Calculated properties

We ran GGA-PBEsol on Ni substituting for Al (4-fold site) in Sr2Pt4Al3Si (C222) (1 in 9) and found that its density of states within about 0.4 eV of the Fermi level is 0.487 states/eV per atom. We ran GGA-PBEsol on neutral Cu(Ta) in TaCu₂Zn₃ (P4/mmm) (24-atom supercell, referenced to the pure elements) and found that its formation energy is 0.75 eV. We ran GGA-PBEsol on Ta(V) (site 3 of 5) in V₁₁Ru (C2/m) (substituted fraction x = 1/22) and found that its substitution energy is 0.33 eV. We ran optB88-vdW on Mg₃RuPd₂In₃ (P6̄2m) and found that its density of states within about 0.4 eV of the Fermi level is 0.425 states/eV per atom. When the (0 0 1) surface of VNbO₄ (I4₁/a) (t_film = 12.6 Å) is calculated with r²SCAN, the largest spin moment on one atom is 1.630 μB. We ran PET-OMat-S (machine-learned potential) on Sr₄FeCo₃N₈ (Cm) and found that its shear modulus (Hill average) is 28.78 GPa, its Young's modulus (Hill average) is 78.04 GPa, its highest zone-centre vibration of the computed cell is 814.8 cm⁻¹, its energy of mixing from SrFeN2 and SrCoN2 in the Cmce structure is -7.511 meV/atom, its Poisson's ratio (Hill average) is 0.356 and its longitudinal speed of sound in a polycrystal is 5.020 km/s. When neutral In(Al) (site 5 of 5) in In₃Al₅N₇P (P3m1) (48-atom supercell, referenced to the pure elements) is calculated with PET-OMAD-S (machine-learned potential), the formation energy is 2.02 eV. We ran BEEF-vdW on Co(Ir) in IrB (Cmcm) (substituted fraction x = 1/16) and found that its density of states within about 0.4 eV of the Fermi level is 0.152 states/eV per atom.